Calculated properties

Compound & Symmetry & System & Theory & Remark & Result \\
\hline
eta-AuSn$_4$ (110) & Ccce & 5.7 Å film & DFT (PBEsol) & - & work function 4.3 eV \\
CaFCl & P3m1 & - & GLLB-SC & - & orientationally averaged effective hole mass (harmonic average) 2.801 m_0 \\
β-TaNO & P21/c & (010) surface, 10.1 Å film & DFT (PBE) & - & average nearest-neighbor distance 1.995 angstrom; height difference between the highest and lowest nuclei in the film 9.080 angstrom; minimum atomic pair distance r$_{min}$ 1.900 angstrom \\
zinc-blende GaN (110) & - & 6.4 Å film & PBEsol+D3 & doubtful: it includes the strain energy of another functional's geometry & surface energy γ 2.3 J m-2 \\